1. TaVRu2 [P4/mmm], -2.25% equibiaxial strain in (001): revTPSS DOS within ~0.2 eV of E_F 0.807 states/eV per atom, mean carrier speed at the Fermi energy 4.125 10⁵ m/s
2. ordered W0.75Mo0.25O3 [Pmmm], -0.5% axial strain in the [100] direction: CHGNet 0.3.0 (machine-learned potential) energy relative to the unstrained structure 0.518 meV atom⁻¹, σ (uniaxial, tension positive) -2.336 GPa
3. GdIn [Pm-3m]: DFT-PBEsol density ρ 8.626 g/cm^3, ⟨d_NN⟩ 3.240 angstrom, lattice parameter along the a axis 3.741 angstrom, In-site bond length averaged over the 8 nearest neighbours 3.240 angstrom [measured: a = 3.83 Å (CsCl type, X-ray diffraction)]
4. PbMgSe2 [P-6m2]: rVV10 heat of formation -0.6 eV per atom
5. ordered Zr0.5Hf0.5O2 [I4_1/a]: PET-MAD-S 1.6+D3(BJ) (machine-learned potential) mean atomic volume 11 Å³ per atom
6. NbWCo4 [F-43m]: DFT-r2SCAN DOS within ~0.2 eV of E_F 1.028 states/eV per atom, electron spin polarization in an energy window around E_F -15.72 %, largest local magnetic moment (spin contribution) 1.553 Bohr magnetons
7. ordered Sn0.375Ge0.0625Si0.5625 [R3m], -1.5% axial strain in the [11-20] direction: GFN1-xTB (tight binding) mean atomic volume 26 Å³ per atom
8. Fe3C2 [I4/mmm]: DFT-PBE net magnetic moment μ 0.8 μ_B/atom